Task: estimate the DFT (PBEsol) result for orthorhombic Ga$_2$InN$_2$Sb (Imm2, No. 44) (under biaxial strain of -2% in the (001) plane).
Answer: largest Ga–ligand distance in the first coordination shell 1.916 Å and (001) out-of-plane strain 1.585 %

Q: What does DFT (PBEsol) give for monoclinic BaGa$_4$SrTe$_8$ (C2, No. 5) (uniaxial [001] strain of +1.5%)?
A: The largest Ga–ligand distance in the first coordination shell is 2.658 Å and the average transverse strain is -0.381 %.

Task: estimate the rev-vdW-DF2 result for orthorhombic CuGaO$_2$ (Cmc2$_1$, No. 36).
Answer: largest Ga–ligand distance in the first coordination shell 1.992 Å

Task: estimate the DFT (PBE) result for orthorhombic GaO$_3$Sc (Pnma, No. 62) (uniaxial [001] strain of +0.75%).
Answer: largest Ga–ligand distance in the first coordination shell 2.062 Å and average transverse strain -0.250 %

Q: What does DFT (PBE) give for monoclinic Ga$_3$N$_8$Nb$_3$ (Pm, No. 6) (under biaxial strain of +1% in the (100) plane)?
A: The largest Ga–ligand distance in the first coordination shell is 2.004 Å and the (100) out-of-plane strain is -1.006 %.

Task: estimate the DFT (PBEsol) result for monoclinic AsGa$_3$InP$_3$ (Cm, No. 8) (under biaxial strain of -2% in the (001) plane).
Answer: largest Ga–ligand distance in the first coordination shell 2.459 Å and (001) out-of-plane strain 1.582 %

Task: estimate the DFT (PBEsol) result for orthorhombic BGa$_2$Ni$_3$Ti$_3$ (Amm2, No. 38) (under biaxial strain of +1% in the (001) plane).
Answer: largest Ga–ligand distance in the first coordination shell 3.013 Å and (001) out-of-plane strain -0.920 %

Q: What does DFT (PBEsol) give for Ga3AlO6 (Cm) (-0.5% biaxial strain in the (001) plane)?
A: The largest Ga–ligand distance in the first coordination shell is 2.061 Å and the (001) out-of-plane strain is 0.320 %.